Q: What does r2SCAN+rVV10 give for a single Hf adatom at a close-packed step of Au(100) (remark: the adatom is metastable, as it's lower once it enters or rearranges the surface)?
A: The distance to the closest Au atom at the foot of the step is 2.63 Å, the adatom Bader charge at the step's foot is 1.81 e and the absolute Hirshfeld spin magnetic moment at the base of the step is 0.00 μB.